Computed values

CaLaNi$_{2}$(001) in Amm2
functional: RPBE
remark: on the La side of (001), next to La and Ni
DFT-RPBE N$_{2}$ dissociation barrier starting from the gas-phase molecule: 0.55 eV
RPBE activation energy for N$_{2}$* dissociation: 1.16 eV
RPBE energy of the N$_{2}$ dissociation transition state relative to the gas-phase molecule and clean surface: 0.55 eV
final-state energy E$_{FS}$ for N$_{2}$ dissociation (adjacent fragments, RPBE): -1.22 eV